First-principles data

Within binary-encounter-Bethe (BEB) theory on Hartree-Fock orbitals with an ωB97M-V threshold, gaseous SnCl3(OSiMe3) (name: trichloro(trimethylsiloxo)tin) (remark: not checked against measurements) is found to have an electron-impact TICS at 12 eV of 0.207 Å², an electron-impact TICS at 15 eV of 1.82 Å², an electron-impact TICS at 20 eV of 7.58 Å², an electron-impact TICS at 30 eV of 15.8 Å², an electron-impact TICS at 50 eV of 22.6 Å² and an electron-impact TICS at 70 eV of 24.1 Å².
gaseous GaH3(OH2) (name: aquatrihydridogallium) was studied in binary-encounter-Bethe (BEB) theory on Hartree-Fock orbitals with an ωB97M-V threshold (remark: not checked against measurements), where its electron-impact TICS at 12 eV equals 0.508 Å², its electron-impact TICS at 15 eV equals 1.41 Å², its electron-impact TICS at 20 eV equals 2.84 Å², its electron-impact TICS at 30 eV equals 4.82 Å², its electron-impact TICS at 50 eV equals 6.40 Å² and its electron-impact TICS at 70 eV equals 6.74 Å².
Within binary-encounter-Bethe (BEB) theory on Hartree-Fock orbitals with an ωB97M-V threshold, gaseous InH3(CO) (name: carbonyltrihydridoindium) (remark: not checked against measurements) is found to have an electron-impact TICS at 12 eV of 0.556 Å², an electron-impact TICS at 15 eV of 1.54 Å², an electron-impact TICS at 20 eV of 3.11 Å², an electron-impact TICS at 30 eV of 5.41 Å², an electron-impact TICS at 50 eV of 7.44 Å² and an electron-impact TICS at 70 eV of 7.93 Å².
Within binary-encounter-Bethe (BEB) theory on Hartree-Fock orbitals with an ωB97M-V threshold, gaseous GeH3Et (name: ethylgermane) (remark: not checked against measurements) is found to have an electron-impact TICS at 12 eV of 0.202 Å², an electron-impact TICS at 15 eV of 1.32 Å², an electron-impact TICS at 20 eV of 3.74 Å², an electron-impact TICS at 30 eV of 7.19 Å², an electron-impact TICS at 50 eV of 9.73 Å² and an electron-impact TICS at 70 eV of 10.1 Å².
gaseous CrF2 (name: chromium difluoride) was studied in binary-encounter-Bethe (BEB) theory on Hartree-Fock orbitals with an ωB97M-V threshold (remark: not checked against measurements; Hartree-Fock's electronic state may differ from DFT's), where its electron-impact TICS at 12 eV equals 0.0518 Å², its electron-impact TICS at 15 eV equals 0.152 Å², its electron-impact TICS at 20 eV equals 0.920 Å², its electron-impact TICS at 30 eV equals 2.45 Å², its electron-impact TICS at 50 eV equals 4.03 Å² and its electron-impact TICS at 70 eV equals 4.73 Å².
gaseous HOCO (name: hydroxyformyl radical) was studied in binary-encounter-Bethe (BEB) theory on Hartree-Fock orbitals with an ωB97M-V threshold (remark: not checked against measurements), where its electron-impact TICS at 12 eV equals 0.0826 Å², its electron-impact TICS at 15 eV equals 0.252 Å², its electron-impact TICS at 20 eV equals 0.839 Å², its electron-impact TICS at 30 eV equals 2.21 Å², its electron-impact TICS at 50 eV equals 3.67 Å² and its electron-impact TICS at 70 eV equals 4.23 Å².
Within binary-encounter-Bethe (BEB) theory on Hartree-Fock orbitals with an ωB97M-V threshold, gaseous AlBr2I (name: dibromoiodoaluminium) (remark: not checked against measurements) is found to have an electron-impact TICS at 12 eV of 0.632 Å², an electron-impact TICS at 15 eV of 3.32 Å², an electron-impact TICS at 20 eV of 7.53 Å², an electron-impact TICS at 30 eV of 12.2 Å², an electron-impact TICS at 50 eV of 15.1 Å² and an electron-impact TICS at 70 eV of 15.0 Å².
Within binary-encounter-Bethe (BEB) theory on Hartree-Fock orbitals with an ωB97M-V threshold, gaseous TiCl3(OH) (name: trichloro(hydroxo)titanium) (remark: not checked against measurements; Hartree-Fock's electronic state may differ from DFT's) is found to have an electron-impact TICS at 12 eV of 0.0487 Å², an electron-impact TICS at 15 eV of 1.03 Å², an electron-impact TICS at 20 eV of 4.29 Å², an electron-impact TICS at 30 eV of 8.70 Å², an electron-impact TICS at 50 eV of 12.4 Å² and an electron-impact TICS at 70 eV of 13.3 Å².
Within binary-encounter-Bethe (BEB) theory on Hartree-Fock orbitals with an ωB97M-V threshold, gaseous AlH2(OMe) (name: dihydrido(methoxo)aluminium) (remark: not checked against measurements) is found to have an electron-impact TICS at 12 eV of 0.207 Å², an electron-impact TICS at 15 eV of 1.06 Å², an electron-impact TICS at 20 eV of 2.86 Å², an electron-impact TICS at 30 eV of 5.48 Å², an electron-impact TICS at 50 eV of 7.52 Å² and an electron-impact TICS at 70 eV of 7.93 Å².
Within binary-encounter-Bethe (BEB) theory on Hartree-Fock orbitals with an ωB97M-V threshold, gaseous SiMe3(O2CH) (name: (formato)trimethylsilane) (remark: not checked against measurements) is found to have an electron-impact TICS at 12 eV of 0.162 Å², an electron-impact TICS at 15 eV of 1.06 Å², an electron-impact TICS at 20 eV of 4.32 Å², an electron-impact TICS at 30 eV of 9.58 Å², an electron-impact TICS at 50 eV of 14.3 Å² and an electron-impact TICS at 70 eV of 15.5 Å².
Within binary-encounter-Bethe (BEB) theory on Hartree-Fock orbitals with an ωB97M-V threshold, gaseous TaCl5(AsH3) (name: (arsine)pentachlorotantalum) (remark: not checked against measurements; Hartree-Fock's electronic state may differ from DFT's) is found to have an electron-impact TICS at 12 eV of 0.262 Å², an electron-impact TICS at 15 eV of 2.35 Å², an electron-impact TICS at 20 eV of 8.28 Å², an electron-impact TICS at 30 eV of 16.0 Å², an electron-impact TICS at 50 eV of 22.1 Å² and an electron-impact TICS at 70 eV of 23.2 Å².
Within binary-encounter-Bethe (BEB) theory on Hartree-Fock orbitals with an ωB97M-V threshold, gaseous SiHClBr2 (name: dibromochlorosilane) (remark: not checked against measurements) is found to have an electron-impact TICS at 12 eV of 0.163 Å², an electron-impact TICS at 15 eV of 1.85 Å², an electron-impact TICS at 20 eV of 5.39 Å², an electron-impact TICS at 30 eV of 9.86 Å², an electron-impact TICS at 50 eV of 13.1 Å² and an electron-impact TICS at 70 eV of 13.5 Å².